Task: estimate the SevenNet-0 (machine-learned potential) result for YNiAl in P-62m.
Answer: cell volume per atom 18.3 Å³ per atom

Q: What does r²SCAN give for IrAgTl₂Cl₆ in P-3m1?
A: The hole effective mass (harmonic mean over directions) is 1.934 m₀.

Q: What does vdW-DF3-opt1 give for AlBN2 in Pmc21?
A: The cell volume per atom is 8.1 Å³ per atom.

Task: estimate the PBEsol result for GaZr₂C in R3m.
Answer: cell volume per atom 16.6 Å³ per atom

Task: estimate the optPBE-vdW result for In₂Mn₃VC₂ in P3m1.
Answer: calculated band gap Eg 0.00 eV

Task: estimate the DSH result for SrPtH2 in R-3m.
Answer: calculated band gap Eg 2.15 eV

Task: estimate the PBEsol result for LaPdGa5 in P4/mmm (remark: doubtful).
Answer: average DOS within approximately ±0.2 eV of the Fermi level 0.446 states/eV per atom

Q: What does PET-MAD-S 1.6 (machine-learned potential) give for V₄Hf₂CN₅ in P3m1?
A: The formation energy from the elements is -1.28 eV per atom.